Computed values

A surface Si atom (bonded to 3 Si, and to Si of the adsorbate; 0.3 Å below the adsorbate-free surface's top heavy atom) beside reacted SiH3Cl (split into SiH3 (on Si) and Cl (on Si)) on adsorbate-free Si(100) with buckled Si-Si dimers in a p(2×2) arrangement (adsorbate coverage of 0.85 per nm²) was studied in r2SCAN+rVV10 (remark: other products may be lower), where its shortest Si–Si bond length equals 2.36 Å, its longest Si–Si bond length equals 2.41 Å and its Si–Si bond length to the adsorbate equals 2.34 Å.

An ordered monolayer of the phosphonic acid C10H6F17O3P (R-PO(OH)2 → RPO3* + H2, R = 1H,1H,2H,2H-perfluorodecyl) on bare Mo(110) surface (2.86 molecules/nm², 1 per cell) was studied in BEEF-vdW on rev-vdW-DF2 geometries (remark: this kind of calculation missed its lab check; such changes were mostly too negative), where its work function change upon coating equals -0.68 eV.